crystal, system, method, remark, "ETS(covered) − ETS(clean), both relative to the gas phase [eV]"
the reaction Rh(C2H4)2(Cp)* → Rh(C2H4)(Cp)* + C2H4* on Rh(111) precovered with 5.7 NH per nm², 1.57 nm² cell, optB88-vdW//rev-vdW-DF2, the same calculation in rev-vdW-DF2 missed its lab check on clean surfaces' barriers; it binds differently on the clean surface, 0.35
H₂* → 2 H* on the Si-terminated (112) surface of tetragonal MoSi₂ with 9.7 preadsorbed H atoms per nm², surface cell area 1.24 nm², r2SCAN+rVV10//rev-vdW-DF2, "the same calculation in rev-vdW-DF2 missed its lab check on clean surfaces' barriers; the barrier may be too high, as the path starts above the reactants' lowest state; the surface itself rearranges; the layer rearranges into a higher form than its reference, and a lower one may exist; DFT didn't follow the whole path; it binds differently on the clean surface", 0.69
the reaction RuCp2* + O* → Ru(cyclo[CCHCHCHCH])(Cp)* + OH* on Ru(0001) precovered with 10.1 O per nm², 1.59 nm² cell, r2SCAN+rVV10//rev-vdW-DF2, the same calculation in rev-vdW-DF2 missed its lab check on clean surfaces' barriers; the clean surface was searched harder than the layer; it binds differently on the clean surface; the clean surface's cell may differ in width, 1.49
reaction Mo((CH3)3CN)2(N(CH3)2)2* + O* → Mo(CH3C(CH2)(CH3)N)((CH3)3CN)(N(CH3)2)2* + OH* on Mo(110) precovered with 9.1 O per nm², surface cell area 1.75 nm², optB88-vdW//rev-vdW-DF2, the same calculation in rev-vdW-DF2 missed its lab check on clean surfaces' barriers; the clean surface's cell may differ in width, 2.29
the reaction Ir(acac)3* → Ir(acac)2* + acac* on Ir(111) precovered with 1.9 acac per nm², "1.61 nm² cell, acac: acetylacetonate", RPBE//rev-vdW-DF2, "the barrier may be too high, as the path starts above the reactants' lowest state; the clean surface was searched harder than the layer; DFT didn't follow the whole path; it binds differently on the clean surface; the clean surface's value is doubtful", 3.57
the reaction SiH3Cl* → SiH2Cl* + H* on Ni/Si-terminated NiSi(111) precovered with 2.6 Si per nm², 1.16 nm² cell, optB88-vdW//rev-vdW-DF2, the same calculation in rev-vdW-DF2 missed its lab check on clean surfaces' barriers; the clean surface's value is doubtful; it binds differently on the clean surface, 0.15
the reaction SiHF* → SiH* + F* on Si-terminated C54-TiSi2(111) precovered with 17.6 Si per nm², 1.36 nm² cell, rev-vdW-DF2, this method missed its lab check on clean surfaces' barriers; the layer has a lower arrangement that the search missed; the surface itself rearranges; the layer rearranges into a lower form than its reference; the search may have missed a lower arrangement of the layer, -0.02
decomposition of adsorbed SiH₃Cl to adsorbed SiH₂Cl and adsorbed H on silicon-terminated CoSi₂(111) with 16.1 preadsorbed silicon atoms per square nanometer, surface cell area 1.12 nm², optB88-vdW//rev-vdW-DF2, the same calculation in rev-vdW-DF2 missed its lab check on clean surfaces' barriers; DFT didn't follow the whole path; the clean surface's value is doubtful; it binds differently on the clean surface, 0.30
reaction Cu(dmap)2* → Cu(CH3N(CH3)CH2CH(CH2)O)(dmap)* + H* on Al-terminated θ-CuAl2(001) precovered with 1.1 dmap per nm², "1.83 nm² cell, dmap: 1-dimethylamino-2-propoxide", RPBE//rev-vdW-DF2, the surface itself rearranges; it binds differently on the clean surface, 1.03
the reaction Ni(CH2CHCH2)(Cp)* → Ni(CH2CHCH2)* + (Cp)* on Al/Ni-terminated NiAl(110) precovered with 12.8 Al per nm², 0.94 nm² cell, rev-vdW-DF2, this method missed its lab check on clean surfaces' barriers; DFT didn't follow the whole path; it binds differently on the clean surface; the clean surface's value is doubtful, -0.92
decomposition of SiHCl₃* to SiCl₃* + H* over Co/Si-terminated CoSi(100) in the presence of preadsorbed atomic oxygen (7.7 atoms/nm²), surface cell area 1.17 nm², optB88-vdW//rev-vdW-DF2, "the same calculation in rev-vdW-DF2 missed its lab check on clean surfaces' barriers; the layer has a lower arrangement that the search missed; the surface itself rearranges; counts from the reactant's rearranged layer; the barrier may be too low, as DFT didn't follow the whole path; it binds differently on the clean surface; the clean surface's value is doubtful", 0.47